* YAB (YAB), magnesium incorporated on the yttrium sublattice, growth conditions most conducive to defect formation: r²SCAN with HSE06 band edges (remark: further charges may be stable) formation energy with Fermi level in mid gap -0.59 eV
* roquesite (copper indium sulfide), fluorine incorporated on the sulfur sublattice, growth conditions most conducive to defect formation: r²SCAN with HSE06 band edges (remark: further charges may be stable) formation energy with Fermi level in mid gap 0.87 eV
* La2MoO6 in I41/acd, interstitial La, in the growth that favours it most: r²SCAN with HSE06 band edges formation energy with Fermi level in mid gap 1.86 eV
* Cs2Rb3Br5 in #12, holmium incorporated on the rubidium sublattice, Wyckoff position 2a at (0, 0, 0), chemical potentials most favourable to the defect: r²SCAN+rVV10 with HSE06 band edges (remark: further charges may be stable) formation energy with Fermi level in mid gap -1.76 eV